Simulation summary

When zinc silicate phase IV is calculated with r²SCAN, the net magnetic moment is 0.00 μB per atom.
We ran r²SCAN on orthorhombic BaMg5Sn2 (space group Immm, no. 71) and found that its net magnetic moment is 0.00 μB per atom.